## shorted MIM capacitor with a wurtzite Al<sub>0.67</sub>Sc<sub>0.33</sub>N(0001) dielectric and Mo(110) electrodes, 8 cation planes thick, ordered alloy with zigzag chains of the rarer cation, bcc Mo strained to fit the film, abrupt single-domain model, with Sc in place of all the outermost cations at its top interface, polarized toward the top interface
LDA on r²SCAN+rVV10 geometries results
remark: not checked against measurements
out-of-plane electric field in the film (negative if it opposes the polarization): 6.3 MV/cm

## a shorted capacitor of polar (Pca21) Hf0.5Zr0.5O2 (001) between Ti-ended TiN(111) electrodes, 8 cation planes thick, ordered alloy, rock-salt TiN strained to fit the film, abrupt single-domain model, polarization counted from cubic fluorite, with 1/2 O removed and 1/2 F added for each outermost cation at its top interface, polarized away from the top interface
TASK on r²SCAN+rVV10 geometries results
remark: not checked against measurements; the film became distorted at an interface
out-of-plane electric field in the film (negative if it opposes the polarization): -3.5 MV/cm